With HSE06, we obtain for NiSO3·6H2O [R3] a computed energy band gap of 5.68 eV. With HSE06, we obtain for LiB2N2H11 [P21/c] a computed energy band gap of 6.36 eV.